Simulation summary

crystal & symmetry & system & theory & remark & result \\
\hline
beta-gallia & C2/m, no. 12 & C_O-Ca_Ga associate, charge 0, spin 1/2, on the O site with 3 Ga at a mean 1.91 Å and the Ga site with 6 O at a mean 2.00 Å, about C1 symmetry, nucleus: O with 3 Ga at 1.83 to 1.99 Å, 2.71 Å from the atom with the most spin & DD-PBE0 on HSE06 geometries & - & ¹⁷O hyperfine coupling (Axx + Ayy + Azz)/3 -23.4 MHz; ¹⁷O dipolar hyperfine coupling T (A∥ = a_iso + 2T) -4.73 MHz; oxygen-17 quadrupole coupling constant (QCC) 4.74 MHz; spin-up minus spin-down electron count in the atom's Voronoi cell 0.029 electrons \\
zircon-type hafnium(IV) silicate & - & Al_Si-Ti_Hf associate, charge 0, spin 1/2, about Cs symmetry, nucleus: O with 1 Si at 1.63 Å, 1 Hf at 2.10 Å and 1 Ti at 2.26 Å, 2.7 Å from the atom with the most spin, mean of 2 alike & DD-PBE0 on HSE06 geometries & - & ¹⁷O hyperfine coupling (Axx + Ayy + Azz)/3 -4.24 MHz; ¹⁷O dipolar hyperfine coupling T (A∥ = a_iso + 2T) -3.85 MHz; oxygen-17 quadrupole coupling constant (QCC) 3.01 MHz; spin-up minus spin-down electron count in the atom's Voronoi cell 0.019 electrons \\
monoclinic HfO2 & P21/c & La on Hf's site next to Y on Hf's site, charge -1, spin 1/2, about C1 symmetry, nucleus: O with 1 Hf at 2.06 Å, 1 O at 2.13 Å, 1 Y at 2.17 Å and 1 La at 2.30 Å, with the most spin & PBEsol on HSE06 geometries & this charge is never the stable one & ¹⁷O hyperfine coupling (Axx + Ayy + Azz)/3 -33.5 MHz; ¹⁷O dipolar hyperfine coupling T (A∥ = a_iso + 2T) -71.5 MHz; oxygen-17 quadrupole coupling constant (QCC) -7.28 MHz; spin-up minus spin-down electron count in the atom's Voronoi cell 0.447 electrons \\
ordered Hf0.5Zr0.5O2 & Pc, no. 7 & Au_Hf defect, polar orthorhombic phase, Hf and Zr in alternate (001) planes, charge -2, spin 1/2, about C1 symmetry, nucleus: O with 1 Hf at 2.14 Å, 2 Zr at 2.15 to 2.23 Å and 1 Au at 2.24 Å, 2.24 Å from the atom with the most spin & PBEsol on HSE06 geometries & - & ¹⁷O hyperfine coupling (Axx + Ayy + Azz)/3 -47.7 MHz; ¹⁷O dipolar hyperfine coupling T (A∥ = a_iso + 2T) -14.8 MHz; oxygen-17 quadrupole coupling constant (QCC) -2.22 MHz; spin-up minus spin-down electron count in the atom's Voronoi cell 0.095 electrons \\
monoclinic zirconium oxide & - & Nb_Zr-F_i associate, charge -1, spin 1/2, about C1 symmetry, nucleus: O with 3 Zr at 2.16 to 2.26 Å and 1 Nb at 2.19 Å, 2.19 Å from the atom with the most spin & PBEsol on HSE06 geometries & - & ¹⁷O hyperfine coupling (Axx + Ayy + Azz)/3 1.78 MHz; ¹⁷O dipolar hyperfine coupling T (A∥ = a_iso + 2T) -3.56 MHz; oxygen-17 quadrupole coupling constant (QCC) -0.82 MHz; spin-up minus spin-down electron count in the atom's Voronoi cell 0.037 electrons \\
α-quartz SiO2 & P3221 & Te on O's site, charge +1, spin 1/2, about C1 symmetry, nucleus: O with 2 Si at 1.63 Å, 3.11 Å from the atom with the most spin & hybrid DFT (HSE06) & - & ¹⁷O hyperfine coupling (Axx + Ayy + Azz)/3 -27.8 MHz; ¹⁷O dipolar hyperfine coupling T (A∥ = a_iso + 2T) -5.09 MHz; oxygen-17 quadrupole coupling constant (QCC) -5.17 MHz; electric field gradient asymmetry parameter 0.44; spin-up minus spin-down electron count in the atom's Voronoi cell 0.050 electrons; s contribution to the site's PAW-sphere spin magnetisation 0.003 electrons \\
alpha-quartz GeO2 & P3121 & N on O's site next to interstitial H, charge +1, spin 1/2, about C1 symmetry, nucleus: O with 2 Ge at 1.74 to 1.75 Å, 3.28 Å from the atom with the most spin & DD-PBE0 on HSE06 geometries & - & ¹⁷O hyperfine coupling (Axx + Ayy + Azz)/3 -2.08 MHz; ¹⁷O dipolar hyperfine coupling T (A∥ = a_iso + 2T) -1.01 MHz; oxygen-17 quadrupole coupling constant (QCC) -7.43 MHz; spin-up minus spin-down electron count in the atom's Voronoi cell 0.004 electrons \\
alpha-aluminium oxide & - & Cl_O-Zn_Al associate, charge +1, spin 1/2, about C1 symmetry, nucleus: O with 4 Al at 1.88 to 2.05 Å, 2.39 Å from the atom with the most spin & r2SCAN on HSE06 geometries & in a test radical the isotropic part was over 25% off the all-electron value & ¹⁷O hyperfine coupling (Axx + Ayy + Azz)/3 -35.6 MHz; ¹⁷O dipolar hyperfine coupling T (A∥ = a_iso + 2T) -33.7 MHz \\